Calculated properties

With optB88-vdW//rev-vdW-DF2, we obtain for the surface step CHCCHCCCH* + O* → CHCCCHCC* + OH* on the (10-11) face of ruthenium (remark: the same calculation in rev-vdW-DF2 missed its lab check) an activation energy E<sub>a</sub> (reference: reactants adsorbed separately) of 1.60 eV.
Calculations on the surface step CH<sub>2</sub>NC* + O* → CHNC* + OH* on the (111) face of molybdenum with RPBE//rev-vdW-DF2 yield an activation energy E<sub>a</sub> (reference: reactants adsorbed separately) of 0.88 eV.